With r2SCAN + T-matrix and Boltzmann transport, we obtain for a B-on-Zn substitution in zinc telluride (net charge +1 per defect, number density 1 x 10^20/cm^3, scattering by free charge carriers excluded) (remark: this method missed its lab check on dopants that give free carriers; the defect's scattering is probably a little low) a lattice thermal conductivity at 300 K (with only the defect's force-constant change) of 14.5 W/(m K).
With r2SCAN + T-matrix and Boltzmann transport, we obtain for Cl on C's site in 3C-SiC [F-43m] (charge +2, 1 unpaired electron, no free-carrier scattering, 1e20 defects/cm³) (remark: this method missed its lab check on dopants that give free carriers; the defect's scattering is probably a little low; leaves out scattering by the defect's spin or reorientation; may not be converged in the phonon mesh) a lattice thermal conductivity at 300 K (free paths limited by boundaries to 20 nm) of 28.8 W/(m K), a lattice thermal conductivity at 300 K (free paths limited by boundaries to 100 nm) of 60.7 W/(m K) and a lattice thermal conductivity at 300 K (free paths limited by boundaries to 1000 nm) of 106 W/(m K).